1. ferroelectric LiNbO3 [#161], (11-20) slab, 7.7 Å film: AM05 EA 4.09 eV [expt.: LiNbO3 (R3c): electron affinity 1.5 eV]
2. CoGeNiSi [#31], (010) slab, 10.6 Å film: DFT (r2SCAN) (remark: doubtful: it includes the strain energy of another functional's geometry) surface formation energy 2.34 J/m^2